Computed values

## InGaZnO₄ (P2/m), N substitutional on O neighboring a Zn vacancy, ordered cation arrangement, O site bonded to 2 Ga and 2 Zn at 1.99 Å on average, net magnetization 2 μB (q = +1), 1 μB (q = 0)
DFT (r2SCAN) results
remark: one charge is never the lowest (negative U); from an extrapolated curve; such values missed their lab check
energy released on relaxing charge state 0 from the equilibrium geometry of charge state +1 to its own: 1.24 eV
S (q = 0, from the q = +1 geometry): 36

## amorphous In-Zn oxide (In:Zn = 1:1), In atom (bonded to 6 O; 3.80 Å from the defect) at interstitial H (charge -1; as H on metal; nearest metals Zn at 1.6 Å, In at 1.9 Å, Zn at 2.2 Å, In at 3.2 Å and In at 3.2 Å)
DFT (r2SCAN) results
remark: such values missed their lab check, which had only other elements; a learned potential made the glass; usually not the lowest form at this charge
QCC C_Q for In-115: -71 MHz
ηQ: 0.75

## CH3 adsorbed on Ru(0001) precovered with 0.6 cymene per nm², 1.59 nm² cell, cymene: p-cymene
RPBE//rev-vdW-DF2 results
remark: the same calculation in rev-vdW-DF2 missed its lab check on clean surfaces
ΔE_ads (negative for stable adsorption): -1.62 eV

## individual W adatom on Cu(110) at +3% (tensile) in-plane biaxial strain
transition-state theory on PBEsol with r2SCAN+rVV10's prefactor results
remark: not checked against measurements; the adatom is metastable, as it's lower once it enters or rearranges the surface; functionals disagree on its spin; the prefactor is assumed, and may be tenfold off
rate constant kex(25 °C) per path for exchange with a surface atom: 1.6e+10 s⁻¹
rate constant kex(100 °C) per path for exchange with a surface atom: 4.2e+10 s⁻¹

## m-HfO₂, S substitutional on O neighboring an Y substitutional on Hf, charge 0, spin 1/2, on the O site with 3 Hf at a mean 2.08 Å, about C1 symmetry, nucleus: S with 2 O at 2.35 to 2.56 Å, 3 Hf at 2.44 to 2.76 Å and 1 Y at 2.90 Å, part of the defect and with the most spin
hybrid DFT (HSE06) results
remark: this charge is never the stable one
CQ(³³S): -31.5 MHz
quadrupolar asymmetry parameter ηQ: 0.13
Voronoi spin population of the atom: 0.560 electrons
Ns↑ − Ns↓ in the atom's PAW sphere: 0.014 electrons
atomic p spin population ρp (PAW sphere): 0.368 electrons
integrated d spin density inside the atomic PAW sphere: 0.005 electrons

## aqueous oxidation of the Si-H bond of SiH3-H by peracetic acid with HF, concerted oxidation pathway, 3 extra explicit waters, 1 mol L⁻¹ pre-associated etchant
LC-ωPBE-D3(BJ)/SMD//B3LYP-D4 results
remark: this method missed its lab check; the change with temperature is unreliable
log10 of the pseudo-first-order Eyring rate constant per bond in s⁻¹ at 80 °C and 1 mol/L preassociated etchant: -11.2

## clean rutile SnO₂ (110) surface, ordered monolayer of the carboxylic acid C12H24O2 (R-COOH → RCOO* + H*, R = undecyl, H* on a surface anion), coverage 2.33 molecules nm⁻², 1 per surface cell
r2SCAN+rVV10 on rev-vdW-DF2 geometries results
remark: this kind of calculation missed its lab check; sensitive to the slab's thickness; such changes were mostly too negative
work function shift ΔΦ on coating (vacuum-level step, excluding band bending): -2.05 eV

## α-cristobalite SiO2(101) with 2.4 OSiMe3 and 2.4 OH per nm², N atom (in a molecule with no bond to the surface; bonded to C and W; one of 2 alike) of intact adsorbed W(NtBu)2(NMe2)2, coverage 0.61 per nm²
HSE06 ΔSCF on r2SCAN+rVV10 geometries results
remark: its lab check passed, but had no case like this; one of several forms of this termination
EB(N 1s) (adsorbate-free surface E_vac = 0, calibrated to one experimental line): 401.38 eV

## wurtzite ZnO (P63mc), Cr on Zn's site, charge +1, 3 unpaired electrons, no free-carrier scattering, averaged over directions
r2SCAN + T-matrix and Boltzmann transport results
remark: this method missed its lab check on dopants that give free carriers; the defect's scattering is probably a little low; leaves out scattering by the defect's spin or reorientation
κ_lat(300 K) at a defect concentration of 1×10¹⁷ cm⁻³: 48.1 W/(m K)
phonon thermal conductivity at 300 K and a defect density of 1 × 10¹⁸ cm⁻³: 47.8 W/(m K)
phonon thermal conductivity at 300 K and a defect density of 1 × 10¹⁹ cm⁻³: 45.6 W/(m K)
phonon thermal conductivity at 300 K and a defect density of 1 × 10²⁰ cm⁻³: 34.1 W/(m K)
lattice part of the thermal conductivity at 300 K with 1 × 10²¹ defects per cm³: 14.5 W/(m K)

## Nb₂N (P3̄1m), O diffusing interstitially, fast-diffusion direction, parallel to the (001) plane
r2SCAN+rVV10 + harmonic transition-state theory on rescaled r2SCAN geometries and vibrations results
remark: not checked against measurements
common logarithm of the diffusion constant in m² s⁻¹ at 100 °C: -30.0
common logarithm of the diffusion constant in m² s⁻¹ at 400 °C: -19.3
common logarithm of the diffusion constant in m² s⁻¹ at 800 °C: -14.4
Arrhenius activation energy Ea of diffusion at 400 °C: 1.77 eV
log₁₀ of the diffusivity prefactor in m²/s at 400 °C: -6.0

## monoclinic ZrO₂, Ti substitutional on Zr neighboring an Y substitutional on Zr, charge -1, atom: O with 1 Ti at 1.82 Å, 1 Zr at 2.18 Å and 1 Y at 2.26 Å, 1.8 Å from the defect
HSE06 ΔSCF on r2SCAN geometries results
remark: such values missed their lab check
oxygen 1s core-electron binding energy minus its value at the same site in the defect-free lattice: -0.11 eV
O 1s XPS chemical shift vs. the mean of all oxygen sites in the defect-free crystal: -0.36 eV

## C-type Y₂O₃, Al substitutional on Y neighboring a Hf substitutional on Y, charge +1, C1 symmetry, local vibrational mode: the 2nd highest of 2 found about its light atoms, mostly of atoms other than the defect's Al
DFT (r2SCAN) results
remark: its lab check passed, but had no case like this; the structure may be metastable in r2SCAN
¹⁶O → ¹⁸O isotope shift of the harmonic frequency for an O atom 1.82 Å from the defect Al atom: -17.4 cm^-1

## β-Ga₂O₃ (C2/m), Pd substitutional on Ga, Ga site in a shell of 6 O, mean radius 2.00 Å, charge states 0 and -1 with net moments of 1 μB and 2 μB respectively
HISS results
ΔQ (0/-1): 2.08 amu^½ Å
largest shift in atomic position between the relaxed 0 and -1 charge states: 0.20 Å

## α-AlF3(01-12) at its sixfold site, reaction Al(acnac)2* + F* + Hacnac(g) → Al(acnac)3* + HF(g) (acnac = 4-iminopent-2-en-2-olate) at a top Al atom (originally bonded to 6 F), 1.92 nm² cell
ωB97M-V//r2SCAN+rVV10 results
remark: not checked against measurements; a state may be metastable; crowded by its periodic images
energy of reaction for ligand uptake: 1.97 eV

## gas-phase oxidative addition of CH₃CH₂I to the N,N'-dimethylacetamidinate complex Rh(Me-amd)(CO), forming Rh(Me-amd)(C₂H₅)I(CO), Me-amd: N,N'-dimethylacetamidinate
transition-state theory with Eckart tunneling on PBE0-D3(BJ)//ωB97X-D3(BJ) results
remark: the same calculation in ωB97M-V missed its lab check on rates; overstated, as the saddle lies below the reactants; may be far slower at low pressure; backside and radical paths weren't searched
log10 of the high-pressure-limit rate constant (cm³ molecule⁻¹ s⁻¹) at 100 °C: -10.0
log10 of the high-pressure-limit rate constant (cm³ molecule⁻¹ s⁻¹) at 200 °C: -11.1
log10 of the high-pressure-limit rate constant (cm³ molecule⁻¹ s⁻¹) at 300 °C: -12.0
log10 of the high-pressure-limit rate constant (cm³ molecule⁻¹ s⁻¹) at 400 °C: -12.5

## a-In–Ga–Zn–O with cation ratio In:Ga:Zn = 2:1:3, O atom (neighbours Ga at 1.92 Å (which has 4 O), In at 2.19 Å (6 O), In at 2.21 Å (5 O), In at 2.43 Å (6 O); 2.69 Å from the defect) at an O vacancy (charge +2; the missing O was bonded to 3 In and 1 Zn; nearest metals In at 2.2 Å, Zn at 2.4 Å, In at 2.4 Å, In at 2.5 Å and Zn at 2.8 Å)
DFT (r2SCAN) results
remark: such values missed their lab check; a learned potential made the glass
¹⁷O quadrupole coupling C_Q (eQV_zz/h): -3.52 MHz
ηQ: 0.74